{"formula": "4H-SiC", "sg": "P63mc", "case": "interstitial Si, 4H polytype, charge -1, spin 1/2, about C1 symmetry, nucleus: C with 4 Si at 1.87 to 1.92 Å, 2.66 Å from the atom with the most spin", "xc": "HSE06 hybrid DFT", "remark": "this charge is never the stable one", "isotropic ¹³C hyperfine coupling constant [MHz]": 29.7, "¹³C anisotropic hyperfine parameter b (A∥ = a + 2b) [MHz]": 3.52, "integrated spin magnetization in the atom's Voronoi volume [electrons]": 0.045, "site-projected net spin of s character (PAW sphere) [electrons]": 0.004, "integrated p spin density inside the atomic PAW sphere [electrons]": 0.016}